Calculated properties

## CdZnSi2P4 (I-4)
HSE results
volume: 20.2 Å³ per atom

## ZrSiC₂ (P3m1), at a pressure of 10 GPa
GGA-PBEsol results
volume: 12.5 Å³ per atom

## SmYO₂Br₂ (Imma)
HSE results
remark: doubtful: it relaxed to a cell whose proportions differ from the given one's by over 8%
volume: 22.8 Å³ per atom

## InAlSb₂ (P4̄m2), ε_biax = +0.8% in the (001) plane
GGA-PBEsol results
volume: 32.1 Å³ per atom